unimolecular gas-phase decomposition of InF(OH) to InF + OH / ωB97M-V//ωB97X-D3(BJ) (remark: not checked against measurements) / dissociation energy at 0 K 1.49 eV
Ru in P6_3/mmc, #194, substitutional Mo solute on the Ru site at the core of a basal-slip ⟨a⟩ edge dislocation, dislocation with 1/3⟨11-20⟩ Burgers vector on the (0001) slip plane, line parallel to ⟨1-100⟩, supercell length 9.3 Å per defect along the line / PBEsol (remark: the same calculation in r2SCAN missed its lab check in other metals) / dislocation binding energy Eb (Eb > 0 means attraction) 0.40 eV
aqueous-phase attack of the OH⁻ ion that cleaves the Si–N bond of Si(NH2)3-NHSiH3 (a cluster representing silicon nitride), with 3 extra explicit water molecules and 1 M etchant, via an associative route / LC-ωPBE-D3(BJ)/SMD//B3LYP-D4 (remark: this method missed its lab check; in ωB97M-V/SMD it lies below a neighboring minimum, so is no barrier from that side) / G_rel of the 3rd TS (Si-N bond-breaking step, T = 25 °C, zero at isolated reactants) 68.3 kJ/mol
O vacancy with added 2 H near the interface of amorphous SiO2 on amorphous InGaZnO4 (model 2), within non-crystalline InGaZnO4, 0.5 Å from interface no. 1 / HSE06 (remark: one site in one model; shallow levels aren't counted; the passivant doesn't stay bonded at the defect; a nearby site is lower; a lower state of another sort isn't counted; includes a wider rearrangement of the stack) / energetically favored charge state with the Fermi level at the top of the valence band of amorphous InGaZnO4 4 e / stable charge state at the CBM of amorphous InGaZnO4 2 e
clean W(110), reaction HfCp(NMe2)3 → C11H22HfN3* + H* (by C-H scission; HfCp(NMe2)3 = (cyclopentadienyl)tris(dimethylamido)hafnium) at a full inhibitor layer of pyridine (bound by pyridine → C5H4N* + ½ H2; 4.7 per nm²), cell footprint 1.48 nm² / r2SCAN+rVV10 (remark: not checked against measurements) / energy of the transition state with respect to the separated reactants 2.22 eV / reaction barrier from the adsorbed state 2.93 eV / inhibitor-induced shift in transition-state energy (inhibited minus uninhibited surface, each at its best site) 5.43 eV
Si(100)-(2×1), with one NH2 and one H on each dimer, and every NH2 on the same side of the row, Cl atom (in Cl2MoO; bonded to Mo; one of 2 alike) of reacted MoO2Cl2 (split into Cl2MoO (on N) and O (on Si)), coverage 0.85 per nm² / r2SCAN on r2SCAN+rVV10 geometries (remark: other products may be lower) / ground-state QTAIM charge of Cl -0.63 e / QTAIM charge of Cl in the presence of the core hole, including the hole's charge 0.05 e / Bader electron gain ΔN of the adsorbate in response to core ionization (overestimates the transferred charge) 0.29 / spread of the Cl 2p3/2 initial-state shifts across like atoms (highest minus lowest) 0.30 eV
Re2C in P6_3/mmc, #194, Fuchs–Sondheimer p = 0, no grain-boundary scattering, averaged over orientations / PBEsol + a Boltzmann size-effect model (remark: not checked against measurements; its bulk resistivity comes from a calculation that missed its lab check) / line resistivity at 295 K (5 nm CD, aspect ratio 1) 34.0 μΩ·cm / line resistivity at 295 K (10 nm CD, aspect ratio 1) 21.0 μΩ·cm / line resistivity at 295 K (20 nm CD, aspect ratio 1) 14.4 μΩ·cm / line resistivity at 295 K (50 nm CD, aspect ratio 1) 10.5 μΩ·cm
Wulff shape of polar orthorhombic (Pca21) Hf0.5Zr0.5O2, polar axis c, with water at a chemical potential of -1.0 eV from a free molecule's energy at 0 K, built from the faces (001), (010), (011), (100), (101), (110), (111) / r2SCAN+rVV10 (remark: not checked against measurements) / area share of the (101) faces 6 %
In-Ga-Zn oxide (amorphous, 1:1:2 metal atomic ratio), O atom (neighbours Ga at 1.78 Å (which has 3 O), Zn at 1.90 Å (4 O), In at 2.10 Å (5 O); 2.86 Å from the defect) at an O vacancy (charge +1; the missing O was bonded to 1 In and 2 Ga; nearest metals Ga at 1.8 Å, Ga at 1.8 Å, In at 2.3 Å, Zn at 3.1 Å and Ga at 3.4 Å) / HSE06 on r2SCAN geometries (remark: a learned potential made the glass; this form is never the stable one in HSE06) / integrated s spin density within the atom's PAW sphere 0.003 electrons / p-orbital spin population in the atom's PAW sphere 0.042 electrons
vacant oxygen site near the boundary between (11-20)-oriented ZnO and its amorphous Al2O3 overlayer, 2.1 Å into the amorphous Al2O3 from interface 1, total charge +1, reaction: H in the O vacancy → the vacancy + H on a nearby anion / HISS + transition-state theory with a kT/h prefactor (remark: one path at one site in one model; an end point may not be fully relaxed; not checked against measurements) / log10 kf (kf in s⁻¹, ZPE-corrected) at 125 °C -23.9 / log10 kf (kf in s⁻¹, ZPE-corrected) at 400 °C -8.6
amorphous SiCN:H with a hydrogen content of 21 at.% (simulation cell Si46N32C26H28), reaction Si-C + NH3 → Si-NH2 + H-C of one molecule with one Si-C bond, lowest located in a site search for this bond type / r2SCAN+rVV10 (remark: this method missed its lab check on reaction energies; the glass is a bond-switching model; this glass's gap and easiest reactions may be those of defects) / ΔE_rxn (vs. free molecule + empty glass, negative = favourable) -1.09 eV
m-HfO2, substitutional nitrogen impurity at the oxygen site, minimum-energy configuration at every charge state / r2SCAN (remark: not checked against measurements) / lowest principal value of the force dipole tensor at defect charge q = -1, Fermi level at the top of the valence band (positive when it dilates the crystal) 1.2 eV / intermediate principal value of the elastic dipole tensor (positive = expansive) for charge state -1, Fermi level at the VBM 2.1 eV / largest eigenvalue of the defect force-dipole tensor at charge -1, with the Fermi level at the valence band edge (positive when the defect expands the lattice) 6.3 eV